First-principles data

At the r²SCAN level, a (21-31) slab of rhombohedral silver tin fluoride (Ag6SnF12) (R-3) shows a WF of 6.6 eV.
At the r²SCAN level, the (0001) surface of hexagonal MnPtGa (P63/mmc) shows a WF of 3.8 eV.
At the r²SCAN level, a (105) slab of orthorhombic gadolinium chromium nickel silicide (Gd2CrNiSi4) (Pmmn) shows a WF of 4.0 eV.
At the r²SCAN level, a (211) slab of tetragonal lutetium cobalt germanide (LuCo4Ge2) (P42/mnm) shows a WF of 4.3 eV.